Formula & Case & Functional & Remark & Ti 2p3/2 relative binding energy (substrate line set to zero) [eV] \\
\hline
bare rutile TiO2(110) & surface Ti atom (bonded to 6 O; 1.1 Å below the surface's top heavy atom; one of 6 alike) & PBEsol ΔSCF on r2SCAN+rVV10 geometries & less sure for a transition metal in a compound & -0.48 \\